DFT results

Calculations on a (10-10)-oriented surface of PdNiSn2 intermetallic [P-3m1] (6.9 Å thick layer) with r²SCAN yield a work function Φ of 4.32 eV.

With PBEsol, we obtain for the (110) surface of Ti2TaMn3 [P4/mmm] (4.2 Å film) a work function Φ of 4.23 eV.

Calculations on a (10-11)-oriented surface of RhPt4 intermetallic [R-3m] (9.5 Å thick layer) with LDA yield a work function Φ of 5.66 eV.

With HSE06, we obtain for the (001) surface of Ag2In [Cmcm] (9.6 Å film) (remark: doubtful) a work function Φ of 4.30 eV.

Calculations on a (110)-oriented surface of YZr2Zn intermetallic [P4mm] (4.6 Å thick layer) with r²SCAN yield a work function Φ of 3.58 eV.

Calculations on a (10-10)-oriented surface of Mg5In intermetallic [R32] (7.9 Å thick layer) with PBEsol yield a work function Φ of 3.60 eV.

Calculations on a (001)-oriented surface of PtNiZn3 intermetallic [C2/c] (8.6 Å thick layer) with r²SCAN yield a work function Φ of 4.82 eV.

With r²SCAN, we obtain for the (100) surface of Pd5Ag2 [C2/c] (12.3 Å film) a work function Φ of 4.84 eV.

Calculations on a slab model of the (001) surface of zirconium iridium silicide (ZrIr2Si) (~10 Å thick, indexed on the ordered crystal's axes) with r²SCAN yield a work function Φ of 4.45 eV.

With rev-vdW-DF2, we obtain for a (100)-oriented surface of IrRh3 intermetallic [I4/mmm] (3.8 Å thick layer) a work function Φ of 5.44 eV.

Calculations on a (110)-oriented surface of Zr4WZn3 intermetallic [P4/mmm] (11.8 Å thick layer) with r2SCAN+SOC yield a work function Φ of 4.22 eV.

Calculations on a (001) film of AuSn4 (about 10 Å thick, with Sb for the outermost Sn) with PBEsol yield a work function Φ of 4.28 eV.

Calculations on a slab model of the (001) surface of Fe2Pt intermetallic (roughly 11 angstroms thick) with LDA yield a work function Φ of 5.03 eV.

Calculations on a (100)-oriented surface of Fe2PdNi2 intermetallic [P4/mbm] (6.7 Å thick layer) with TASK yield a work function Φ of 3.80 eV.

Calculations on a (100)-oriented surface of yttrium telluride (YTe2) [P4/nmm] (15.3 Å thick layer) with PBEsol yield a work function Φ of 4.73 eV.

Calculations on the (100) surface of Au5Ag2Cu [I4/mmm] (10.0 Å film) with HISS yield a work function Φ of 4.67 eV.